bare cubic TaN(100), distorted, surface Ta atom (bonded to 5 N, and to O of the adsorbate; 0.5 Å below the adsorbate-free surface's top heavy atom) beside reacted acetic acid (split into C2H3O (on Ta) and OH (on Ta)), coverage 0.65 per nm² by r2SCAN+rVV10 (remark: the thin slab distorts; the surface is metastable, as it has a lower form; other products may be lower) => distance from Ta to its nearest bonded N neighbour 2.09 angstrom, longest Ta–N bond length 2.30 angstrom, interatomic distance of the Ta-O bond (substrate to adsorbate) 1.95 angstrom